DFT results

YGaSe2 (R-3m, No. 166); PBEsol; calculated HOMO-LUMO gap: 0.042 eV
2H-CuAlO2 (P6_3/mmc, No. 194), Rh-for-Cu substitution, 12.5% Rh doping; HISS; calculated HOMO-LUMO gap: 1.416 eV
SnSi6 (R3m, No. 160), Ga-for-Si substitution (site 7 of 12), 8.33% Ga doping; PBEsol; calculated HOMO-LUMO gap: 0.000 eV
Ta2NbVO10 (Amm2, No. 38), neutral vacancy on the O sublattice (site 4 of 6), simulation box of 28 atoms; PBEsol; calculated HOMO-LUMO gap: 0.000 eV
Ge7S2Se2Te3 (Cm), neutral Se vacancy (site 2 of 2), 56-atom cell; rSCAN; calculated HOMO-LUMO gap: 0.060 eV
Ta3VN4 (P-6m2, No. 187), neutral Ta-on-vanadium antisite defect, simulation box of 32 atoms; HSE06; calculated HOMO-LUMO gap: 0.000 eV
BiSO (I4/mmm), neutral Bi vacancy, 30-atom cell; HSE06; calculated HOMO-LUMO gap: 0.000 eV
CsRbCd2P2 (P-3m1, No. 164), C-for-P substitution, sublattice concentration 1/8; PBEsol; calculated HOMO-LUMO gap: 0.000 eV